Simulation summary

gaseous BMe2(CH2Ph), name: (benzyl)dimethylborane by G0W0@ωB97X-D3(BJ)//ωB97X-D3(BJ) -> electron binding energy of occupied level 13, numbered downward from the highest with degenerate levels taken together 15.4 eV, electron binding energy of occupied level 14, numbered downward from the highest with degenerate levels taken together 17.0 eV, electron binding energy of occupied level 15, numbered downward from the highest with degenerate levels taken together 19.0 eV, electron binding energy of occupied level 16, numbered downward from the highest with degenerate levels taken together 19.6 eV
gaseous InMe(NEt2), name: (diethylamido)(methyl)indium by G0W0@ωB97X-D3(BJ)//ωB97X-D3(BJ) (remark: not checked against measurements) -> electron binding energy of occupied level 13, numbered downward from the highest with degenerate levels taken together 15.4 eV, electron binding energy of occupied level 14, numbered downward from the highest with degenerate levels taken together 15.7 eV, electron binding energy of occupied level 15, numbered downward from the highest with degenerate levels taken together 18.6 eV, electron binding energy of occupied level 16, numbered downward from the highest with degenerate levels taken together 20.2 eV, electron binding energy of occupied level 17, numbered downward from the highest with degenerate levels taken together 21.5 eV, electron binding energy of occupied level 18, numbered downward from the highest with degenerate levels taken together 22.4 eV